Calculations on solid Ti(C5H10NO2)4 (C5H10NO2 has SMILES CCN(CC)C(=O)[O-]) (molecular crystal, SG P21/c, 4 f.u./primitive cell, disordered structure treated as ordered) with r²SCAN+rVV10//rev-vdW-DF2 (remark: the same calculation in rev-vdW-DF2 missed its lab check on differences between like compounds; a free molecule wasn't fully relaxed) yield an E_sub (no ZPE or thermal corrections) of 213.0 kJ mol⁻¹ and an enthalpy of sublimation at 298 K, estimated as the static sublimation energy minus 2RT of 208.0 kJ mol⁻¹.

With scalar-relativistic PBE0, we obtain for a pair of neutral Fe and Ga atoms in vacuum (lowest electronic state obtained, classical binary collision, repulsive part of the potential only, energy in the centre-of-mass frame) (remark: not checked against measurements) a diffusion cross section at 100 eV of 3.55 Å², a diffusion cross section at 300 eV of 2.19 Å², a diffusion cross section at 1000 eV of 1.13 Å² and a diffusion cross section at 3000 eV of 0.584 Å².

Calculations on the gas-phase dissociative ionization e⁻ + BaMe2 → BaMe + CH3⁺ + 2 e⁻ with ωB97M-V//ωB97X-D3(BJ) (remark: not checked against measurements) yield a 0 K thermochemical threshold energy of 11.89 eV.

With PBEsol ΔSCF on r²SCAN+rVV10 geometries, we obtain for a Cl atom (bonded to Sn) of intact adsorbed SnCl4 on NiSi(010) (clean surface, Pnma indexing, b = shortest axis) (adsorbate coverage of 0.89 per nm²) (remark: not checked against measurements; the thin slab distorts; the surface is metastable, as it has a lower form; partly dissociated, with a bond stretched by over 18%; at best metastable, as a reacted form is lower; a charge-transfer final state, so the main line may lie higher) a Cl 2p3/2 binding energy plus the adsorbate-free surface's work function minus the 2p3/2 binding energy of Cl bonded to Sn in gaseous SnCl4 of -3.17 eV.

Calculations on vacant S site in free-standing monolayer 1T-PtS2 with rev-vdW-DF2 (remark: such values missed their lab check) yield an E(+1/0) - E_VBM of 0.05 eV, an E_CBM - E(+1/0) of 1.71 eV, an ε(+1/0) − E_vac of -6.52 eV, an E(0/−1) - E_VBM of 1.77 eV, an E_CBM - E(0/−1) of -0.01 eV and an ε(0/-1) − E_vac of -4.79 eV.

Calculations on gaseous CuCl(NMe3) (name: chloro(trimethylamine)copper) with ωB97M-V without VV10//ωB97X-D3(BJ) (remark: not checked against measurements) yield a rotationally averaged electronic polarisability in the static limit of 12.8 Å3.

With ωB97X-D3(BJ), we obtain for gaseous Zr(vinyl)(OMe)3⁻ (doublet, anion of: trimethoxo(vinyl)zirconium) (remark: the ion is at best metastable) a zero-point vibrational energy of 4.416 eV.

Calculations on wurtzite AlN with 25% Mg and 12.5% Ta on the cation sublattice (-2% biaxially strained (0001) film, disorder represented by a single Al30Mg12Ta6N48 SQS, concerted polarization flip through the flat-layered hexagonal structure) with r²SCAN+rVV10 (remark: this method missed its lab check; real films switch at far lower fields) yield an intrinsic coercive field from the maximum slope of the switching path, forward of 32.7 MV/cm and a homogeneous-switching coercive field from the path's steepest slope, backward of 31.0 MV/cm.

Calculations on the 2H polytype of MoSe2 (P63/mmc) with tantalum replacing 12.5% of the molybdenum (2.0×10²¹ dopant atoms per cm³) (bulk layered structure, periodically repeated neutral impurities, r2SCAN+rVV10 lattice of the pure host, spin-orbit coupling not included) with TASK on r²SCAN+rVV10 geometries (remark: not checked against measurements) yield a Ta contribution to the conduction band minimum of 1.2 % and a conduction band edge spin splitting (minority minus majority) of 0.022 eV.

With ωB97M-V//r²SCAN+rVV10, we obtain for the reaction Zr* + F* + SiCl4(g) → ZrCl* + SiFCl3(g) at a top Zr atom (originally bonded to 6 F) on β-ZrF4(-111) (1.80 nm² cell) (remark: not checked against measurements) a ΔE_uptake of the ligand of -0.23 eV.

With DD-RSH-CAM, we obtain for Ti_i in ferroelectric orthorhombic zirconia a dNN(Ti–O) at q = +4 of 1.88 Å, a dNN(Ti–O) at q = +3 of 1.91 Å, a dNN(Ti–O) at q = +2 of 1.94 Å, a dNN(Ti–O) at q = +1 of 1.97 Å and a dNN(Ti–O) at q = 0 of 2.04 Å.

Calculations on the gas-phase dissociation GaMe2(SH) → GaMe2 + SH with ωB97M-V//ωB97X-D3(BJ) (remark: not checked against measurements) yield a bond cleavage energy at 0 K of 3.81 eV.